Computed values

Q: What does DFT-r2SCAN give for rhombohedral NaOH [No. 160]?
A: The ε_∞ is 2.19, the lowest optical phonon frequency ω_opt(Γ) is 219 cm^-1 and the max. Gamma-point phonon frequency (incl. LO/TO splitting) is 3736 cm^-1.

Q: What does DFT-r2SCAN give for rhombohedral MgCa4Li5As5 [No. 160]?
A: The ε_∞ is 7.82.

Task: estimate the DFT-r2SCAN result for rhombohedral MgCs4Ge3Cl12 [No. 160].
Answer: ε_∞ 3.72

Task: estimate the DFT-r2SCAN result for trigonal K3Nb3O12B2 [No. 157].
Answer: ε_∞ 4.08, lowest optic-mode frequency ω_opt,min 83 cm^-1, max. Gamma-point phonon frequency (incl. LO/TO splitting) 1407 cm^-1 and dielectric factor 1/ε∞ − 1/ε0 in the Fröhlich coupling 0.202

Task: estimate the DFT-r2SCAN result for orthorhombic BeLiF3 [No. 69].
Answer: ε_∞ 1.61

Task: estimate the DFT-r2SCAN result for tetragonal Li2KF3 [No. 139].
Answer: ε_∞ 2.00

Task: estimate the DFT-r2SCAN result for wurtz-kesterite ZnCu2SiS4.
Answer: ε_∞ 6.77

Q: What does DFT-r2SCAN give for orthorhombic NbSbO4 [No. 33]?
A: The ε_∞ is 5.64, the lowest optic-mode frequency ω_opt,min is 46 cm^-1, the max. Gamma-point phonon frequency (incl. LO/TO splitting) is 907 cm^-1, the largest principal refractive index is 2.39 and the max. principal BEC of Nb is 8.24 e.

Q: What does DFT-r2SCAN give for rhombohedral HfMgF6 [No. 148]?
A: The ε_∞ is 1.97, the lowest optical phonon frequency ω_opt(Γ) is 54 cm^-1 and the max. Gamma-point phonon frequency (incl. LO/TO splitting) is 660 cm^-1.

Task: estimate the DFT-r2SCAN result for trigonal Pt2TlS3 [No. 164].
Answer: ε_∞ 12.23, lowest optical phonon frequency ω_opt(Γ) 44 cm^-1 and max. Gamma-point phonon frequency (incl. LO/TO splitting) 352 cm^-1

Task: estimate the DFT-r2SCAN result for NaAl(SO4)2 [C2/m].
Answer: ε_∞ 2.40, lowest optic-mode frequency ω_opt,min 80 cm^-1, max. Gamma-point phonon frequency (incl. LO/TO splitting) 1335 cm^-1 and dielectric factor 1/ε∞ − 1/ε0 in the Fröhlich coupling 0.270

Task: estimate the DFT-r2SCAN result for tetragonal NbLaO4.
Answer: ε_∞ 4.33, lowest optical phonon frequency ω_opt(Γ) 88 cm^-1 and max. Gamma-point phonon frequency (incl. LO/TO splitting) 822 cm^-1

Q: What does DFT-PBEsol give for rhombohedral AlLi3F6 [No. 148]?
A: The ε_∞ is 2.03, the lowest optical phonon frequency ω_opt(Γ) is 139 cm^-1, the max. Gamma-point phonon frequency (incl. LO/TO splitting) is 711 cm^-1 and the dielectric factor 1/ε∞ − 1/ε0 in the Fröhlich coupling is 0.375.

Q: What does DFT-r2SCAN give for hexagonal CdNaP [No. 194]?
A: The ε_∞ is 9.85.

Task: estimate the DFT-r2SCAN result for trigonal TiSe2O7 [No. 143].
Answer: ε_∞ 3.86

Task: estimate the DFT-r2SCAN result for Rb2HgO2 [R-3m].
Answer: ε_∞ 2.54, lowest optical phonon frequency ω_opt(Γ) 62 cm^-1 and max. Gamma-point phonon frequency (incl. LO/TO splitting) 672 cm^-1